Calculated properties

Compound & Symmetry & Functional & Result & lab value \\
\hline
CuZnO$_2$ & P3m1 & GGA-PBEsol & DOS within ~0.2 eV of E$_F$ 0.627 states/eV per atom; average Fermi velocity 2.249 10⁵ m/s & - \\
SnO2 & P6222 & HSE06@PBE & calculated direct gap E$_g$,dir 3.742 eV & SnO2 (P42/mnm): band gap 3.6 eV (n-type) \\